| Crystal | Symmetry | System | Functional | Result |
|---|---|---|---|---|
| Nb5Cd | Cmmm | - | r2SCAN+SOC | density of states within about 0.2 eV of the Fermi level 0.900 states/eV per atom |
| Pb3Sb2O8 | C2/m | (001) plane strained biaxially by +3% | DFT-HSE06 | calculated band gap 2.9 eV |